First-principles data

Tl (space group P63/mmc) | DFT-r2SCAN | plasma frequency 7.45 eV | RMS Fermi velocity 12.5 ×10⁵ m/s | resistivity–mean free path product (ρλ) 11.5 ×10⁻¹⁶ Ω m² | minimum plasma energy ħω_p 6.94 eV | largest principal value of ωp 8.38 eV | ρλ along the most favorable axis 9.01 ×10⁻¹⁶ Ω m²
YbH2 (space group Fm-3m) | DFT-r2SCAN | plasma frequency 3.30 eV | RMS Fermi velocity 2.09 ×10⁵ m/s | resistivity–mean free path product (ρλ) 15.4 ×10⁻¹⁶ Ω m²
Ba6SbS2Cl3 (space group C2/m) | r²SCAN+rVV10 | plasma frequency 2.88 eV | RMS Fermi velocity 5.64 ×10⁵ m/s | resistivity–mean free path product (ρλ) 34.4 ×10⁻¹⁶ Ω m² | minimum plasma energy ħω_p 2.77 eV | largest principal value of ωp 2.94 eV | ρλ along the most favorable axis 32.4 ×10⁻¹⁶ Ω m²
Mn3Rh3Se8 (space group R-3m) | DFT-r2SCAN | plasma frequency 1.28 eV | RMS Fermi velocity 2.32 ×10⁵ m/s | resistivity–mean free path product (ρλ) 79.7 ×10⁻¹⁶ Ω m² | minimum plasma energy ħω_p 1.19 eV | largest principal value of ωp 1.44 eV | ρλ along the most favorable axis 67.9 ×10⁻¹⁶ Ω m²
La2Ni3AuSb4 (space group P-4m2) | DFT-r2SCAN | plasma frequency 3.21 eV | RMS Fermi velocity 4.75 ×10⁵ m/s | resistivity–mean free path product (ρλ) 24.6 ×10⁻¹⁶ Ω m² | minimum plasma energy ħω_p 2.87 eV | largest principal value of ωp 3.36 eV | ρλ along the most favorable axis 21.7 ×10⁻¹⁶ Ω m²
MnFe2 (space group C2/m) | DFT-r2SCAN | plasma frequency 2.67 eV | RMS Fermi velocity 2.42 ×10⁵ m/s | resistivity–mean free path product (ρλ) 19.1 ×10⁻¹⁶ Ω m² | minimum plasma energy ħω_p 1.52 eV | largest principal value of ωp 3.36 eV | ρλ along the most favorable axis 12.4 ×10⁻¹⁶ Ω m²
La3MnAl3Si2 (space group P-62m) | DFT-r2SCAN | plasma frequency 1.84 eV | RMS Fermi velocity 2.74 ×10⁵ m/s | resistivity–mean free path product (ρλ) 42.5 ×10⁻¹⁶ Ω m²
NbCuSi2 (space group P4/nmm) | DFT-r2SCAN | plasma frequency 2.22 eV | RMS Fermi velocity 3.98 ×10⁵ m/s | resistivity–mean free path product (ρλ) 45.7 ×10⁻¹⁶ Ω m² | minimum plasma energy ħω_p 2.12 eV | largest principal value of ωp 2.42 eV | ρλ along the most favorable axis 41.4 ×10⁻¹⁶ Ω m²
quadruple perovskite SmCu3Mn4O12 (space group Im-3) | r²SCAN+U | plasma frequency 2.04 eV | RMS Fermi velocity 3.38 ×10⁵ m/s | resistivity–mean free path product (ρλ) 42.3 ×10⁻¹⁶ Ω m² | transport spin polarization 100 %
CaLaSn4 (space group Cmcm) | DFT-r2SCAN | plasma frequency 3.22 eV | RMS Fermi velocity 4.81 ×10⁵ m/s | resistivity–mean free path product (ρλ) 24.6 ×10⁻¹⁶ Ω m² | minimum plasma energy ħω_p 2.55 eV | largest principal value of ωp 3.81 eV | ρλ along the most favorable axis 18.1 ×10⁻¹⁶ Ω m²
ZrTi2SnC (space group P4/mmm) | DFT-r2SCAN | plasma frequency 1.86 eV | RMS Fermi velocity 2.58 ×10⁵ m/s | resistivity–mean free path product (ρλ) 39.1 ×10⁻¹⁶ Ω m² | minimum plasma energy ħω_p 1.72 eV | largest principal value of ωp 1.93 eV | ρλ along the most favorable axis 34.9 ×10⁻¹⁶ Ω m²
Y4RhZn2Al (space group R-3m) | DFT-r2SCAN | plasma frequency 3.50 eV | RMS Fermi velocity 4.28 ×10⁵ m/s | resistivity–mean free path product (ρλ) 19.2 ×10⁻¹⁶ Ω m² | minimum plasma energy ħω_p 3.13 eV | largest principal value of ωp 3.67 eV | ρλ along the most favorable axis 17.5 ×10⁻¹⁶ Ω m²
Sr3BiSe4 (space group I4/mmm) | r²SCAN+rVV10 | plasma frequency 4.13 eV | RMS Fermi velocity 13.0 ×10⁵ m/s | resistivity–mean free path product (ρλ) 37.6 ×10⁻¹⁶ Ω m² | minimum plasma energy ħω_p 0.16 eV | largest principal value of ωp 5.05 eV | ρλ along the most favorable axis 25.1 ×10⁻¹⁶ Ω m²
BaRhPtSn2 (space group P4/nmm) | DFT-r2SCAN | plasma frequency 3.61 eV | RMS Fermi velocity 4.36 ×10⁵ m/s | resistivity–mean free path product (ρλ) 18.2 ×10⁻¹⁶ Ω m² | minimum plasma energy ħω_p 2.38 eV | largest principal value of ωp 4.09 eV | ρλ along the most favorable axis 14.1 ×10⁻¹⁶ Ω m²
Hf4Co (space group I4/m) | DFT-r2SCAN | plasma frequency 3.33 eV | RMS Fermi velocity 2.92 ×10⁵ m/s | resistivity–mean free path product (ρλ) 14.0 ×10⁻¹⁶ Ω m² | minimum plasma energy ħω_p 3.00 eV | largest principal value of ωp 3.91 eV | ρλ along the most favorable axis 10.4 ×10⁻¹⁶ Ω m²
Sc2FeAl3 (space group P6_3/mmc) | DFT-r2SCAN | plasma frequency 2.04 eV | RMS Fermi velocity 2.00 ×10⁵ m/s | resistivity–mean free path product (ρλ) 25.4 ×10⁻¹⁶ Ω m² | minimum plasma energy ħω_p 1.87 eV | largest principal value of ωp 2.35 eV | ρλ along the most favorable axis 20.0 ×10⁻¹⁶ Ω m²